Compound & System & Method & Remark & Infrared intensity (per cell, field normal to the surface) [km/mol] \\
\hline
α-cristobalite SiO2(101) with 4.9 single silanols per nm² & band of the bend of OH bonded to Si (mixed with the Si-O stretch of OH bonded to Si; the higher in wavenumber of 2 such; one mode per cell) at the reacting site before the step O-HfCl3* + N2H4 → O-HfCl2(NHNH2)* + HCl (earlier: HfCl4 binds at O-H and loses Cl as HCl), 1.6 nm² cell & GGA-PBEsol & not checked against measurements & 4.1 \\